First-principles data

AlCoVLi (#216) was studied in DFT-PBEsol, where its lowest optical-branch frequency at the BZ center (negative for an imaginary mode) equals 244.1 cm-1. Within DFT-HSE06, AlGa2Ni2 (#164) (biaxial ε∥ = -1%, (0001) plane) is found to have a lowest optical-branch frequency at the BZ center (negative for an imaginary mode) of 160.4 cm-1. BaIn2O4 (I41/amd) was studied in DFT-PBEsol, where its lowest optical-branch frequency at the BZ center (negative for an imaginary mode) equals 95.52 cm-1, its mean clamped-ion dielectric constant equals 4.430, its zero-frequency electronic refractive index (directional average) equals 2.105 and its optical birefringence (extraordinary minus ordinary) equals 0.000. Sc4InSnC2 (P-6m2) was studied in SevenNet-l3i5 (machine-learned potential), where its lowest optical-branch frequency at the BZ center (negative for an imaginary mode) equals 57.11 cm-1. Within DFT-PBEsol, BiTlAg2Cl6 (#146) is found to have a lowest optical-branch frequency at the BZ center (negative for an imaginary mode) of 34.55 cm-1, a mean clamped-ion dielectric constant of 4.572, a zero-frequency electronic refractive index (directional average) of 2.138 and an optical birefringence (extraordinary minus ordinary) of -0.036. Pt3ZrSi2 (#191) was studied in DFT-PBEsol, where its lowest optical-branch frequency at the BZ center (negative for an imaginary mode) equals -63.50 cm-1. Within r²SCAN+D3(BJ), TiMo3S6Te2 (P3m1) (-1.5% biaxial strain in the (0001) plane) is found to have a lowest optical-branch frequency at the BZ center (negative for an imaginary mode) of 18.51 cm-1. Within DFT-PBEsol, In2CdGeSbAs3 (#8) (+0.75% uniaxial strain parallel to [010]) (remark: doubtful: differences from other cells or methods may come from unequal k-meshes, smearings or other settings) is found to have a lowest optical-branch frequency at the BZ center (negative for an imaginary mode) of 40.35 cm-1. V5Fe (Cmmm) was studied in SevenNet-0 (machine-learned potential), where its lowest optical-branch frequency at the BZ center (negative for an imaginary mode) equals 82.76 cm-1. GaNbO4 (gallium niobate) (#119) was studied in DFT-r2SCAN, where its lowest optical-branch frequency at the BZ center (negative for an imaginary mode) equals 124.9 cm-1, its average lattice thermal conductivity at 300 K equals 7.671 W/mK, its lattice thermal conductivity perpendicular to the c axis at 300 K equals 9.867 W/mK, its lattice thermal conductivity in the c direction at 300 K equals 3.279 W/mK and its average κL at 300 K (isotopically pure) equals 7.682 W/mK. Within DFT-HSE06, Al3NiIr2Ti3 (#189) (+4.5% biaxial (0001) strain at constant perpendicular cell length) is found to have a lowest optical-branch frequency at the BZ center (negative for an imaginary mode) of 91.36 cm-1. Within DFT-r2SCAN, Co2B (dicobalt boride) (#140) (at 8 gigapascals) is found to have a lowest optical-branch frequency at the BZ center (negative for an imaginary mode) of 168.4 cm-1.